First-principles data

## gaseous TiH2Cl, name: chlorodihydridotitanium
ωB97X-D3(BJ) results
ZPE correction: 0.310 eV

## gaseous MgCl, name: magnesium monochloride
ωB97X-D3(BJ) results
ZPE correction: 0.029 eV
harmonic wave number ν̃_harm: 468 cm-1

## gaseous Zr(NMe2), name: (dimethylamido)zirconium
ωB97X-D3(BJ) results
remark: a ground state's spin is unsure
ZPE correction: 2.219 eV

## gaseous Sn(OMe)2⁺, doublet, rearranged, cation of: dimethoxotin
ωB97X-D3(BJ) results
ZPE correction: 2.218 eV

## gaseous Te(tBu)F, name: (tert-butyl)fluorotellurium
ωB97X-D3(BJ) results
ZPE correction: 3.372 eV

## gaseous BClI2, name: chlorodiiodoborane
ωB97X-D3(BJ) results
ZPE correction: 0.164 eV

## gaseous Rh(OAc)⁺, doublet, cation of: (acetato)rhodium
ωB97X-D3(BJ) results
ZPE correction: 1.399 eV
highest harmonic frequency: 3199 cm-1

## gaseous ZrCl3(O2CH), name: trichloro(formato)zirconium
ωB97X-D3(BJ) results
ZPE correction: 0.756 eV
ω_min (harmonic): 33 cm-1
highest harmonic frequency: 3124 cm-1